r2SCAN meta-GGA gives AuHf₃SnZr₃ (R3) a density of states within about 0.4 eV of the Fermi level of 0.782 states/eV per atom, a highest zone-centre vibration of the computed cell of 247.3 cm⁻¹ and an energy of mixing from Zr6AuSn and Hf6AuSn in the Pm-3 structure of 4.926 meV/atom.